Calculated properties

According to DFT-r2SCAN, intermetallic La2Rh2Sn (space group P4/mbm, #127) has a volume per atom of 23.3 Å^3/atom.
According to DFT-r2SCAN, intermetallic HfFe6Ga6(011) (space group Immm, #71) has a surface energy σ of 1.93 J m-2.
According to DFT-r2SCAN, intermetallic NaIn8 (space group I4/mmm, #139) has a total magnetic moment per atom of 0.00 μB per atom.
At the PBEsol+DMFT at 600 K with a fixed double counting, paramagnetic level, aluminum titanium nitride (AlTiN2) (space group P4/mmm, #123) (double counting: fixed, bands: pbesol, kelvin: 600) shows a gap in the paramagnetic DMFT spectral function of 0.0 eV, a correlation-induced mass enhancement calculated with DMFT of 1.25, a DMFT Sommerfeld coefficient per mole of formula units of 3.1 mJ/(mol K²), a largest dynamically screened local magnetic moment along a single axis in the paramagnetic phase (DMFT) of 0.13 μB and a largest single-axis instantaneous local moment from dynamical mean-field theory of 1.45 μB.
At the r2SCAN+rVV10 level, Cs2SnO2 (space group P-1) shows a calculated VBM–CBM gap of 1.75 eV.
At the r2SCANh level, strontium manganese zirconium oxide (Sr2MnZrO6) (space group Fm-3m, #225) shows an E_f of -3.10 eV/atom.
According to DFT-r2SCAN, the (001) surface of Fe4Al3 (space group I4/mmm) has a workfunction of 3.89 eV.
At the r2SCAN+DMFT at 600 K with a fixed double counting level, titanium antimonide (Ti5Sb) (space group P-62m, #189) (double counting: fixed, bands: r2scan, kelvin: 600) shows a DMFT magnetic-ion character of the band-edge states (lesser of the two edge values, 0 if there is no gap or a broad band defines it) of 0.00 %.
According to the RPA on formation and cohesion (on r2SCAN's orbitals), intermetallic YNi2Ga3 (space group P6/mmm, #191) has a cohesive energy E_coh from ACFDT-RPA of 4.11 eV/atom and a ΔEf^RPA of -0.61 eV/atom.
At the DFT-r2SCAN level, Sc6Te2Se (space group C2/m) shows a G-modulus of 43 GPa and an E-modulus of 108 GPa.
According to r2SCAN+rVV10, CaNi2Al (space group Pmma) has a mass per unit volume of 4.63 g/cc, a ΔE vs. competing phases of 108 meV per atom, a cohesive energy (E_coh) of 4.22 eV/atom and a DOS at the Fermi level of 0.67 per eV per atom.
According to PBEsol+DMFT at 600 K, BiMnO5As (space group P-1, #2) has a DMFT magnetic-ion character of the band-edge states (lesser of the two edge values, 0 if there is no gap or a broad band defines it) of 0.00 %.